{"compound": "anatase TiO2 co-doped with 1 La and 1 P on Ti sites per 16 formula units", "system": "minimum-energy configuration among those examined, no residual stress, sp. gr. P1, anatase parent-cell axes (a ≤ b), monodomain at constant strain and 0 K", "method": "DFT (PBEsol)", "remark": "the same calculation in r2SCAN+rVV10 missed its lab check; the cell is polar, so this may be a frozen ferroelectric's response", "lowest principal static dielectric constant": 26.5, "principal static dielectric constant ε2 (ε1 ≤ ε2 ≤ ε3)": 47.6, "maximum principal static relative permittivity": 56.3}
{"compound": "rock-salt BaO supercell with 1 of its 16 Ba atoms replaced by Ca", "system": "single-domain R3m phase at 0 K, strain fixed at the stress-free geometry, pseudocubic a ≤ b ≤ c", "method": "DFT (LDA)", "remark": "the same calculation in r2SCAN+rVV10 missed its lab check; the cell is polar, so this may be a frozen ferroelectric's response", "lowest principal static dielectric constant": 54.2, "principal static dielectric constant ε2 (ε1 ≤ ε2 ≤ ε3)": 63.1, "maximum principal static relative permittivity": 63.1}
{"compound": "anatase TiO2 with 2 In for Ti and 1 W for Ti in 16 formula units", "system": "lowest arrangement found, stress-free, space group C2, the ideal anatase cell's axes a ≤ b, single domain at 0 K and fixed strain", "method": "DFT (LDA)", "remark": "the same calculation in r2SCAN+rVV10 missed its lab check; the cell is polar, so this may be a frozen ferroelectric's response", "lowest principal static dielectric constant": 22.1, "principal static dielectric constant ε2 (ε1 ≤ ε2 ≤ ε3)": 85.0, "maximum principal static relative permittivity": 92.7}
{"compound": "Al-substituted Ruddlesden-Popper Sr5Ti4O13 containing 1 O vacancy (2 Al for Ti, 2 formula units)", "system": "lowest-energy configuration found, zero stress, SG C2, ideal RP axes a ≤ b, single-domain, 0 K, strain held fixed", "method": "DFT (LDA)", "remark": "the same calculation in r2SCAN+rVV10 missed its lab check", "lowest principal static dielectric constant": 29.4, "principal static dielectric constant ε2 (ε1 ≤ ε2 ≤ ε3)": 78.9, "maximum principal static relative permittivity": 81.2}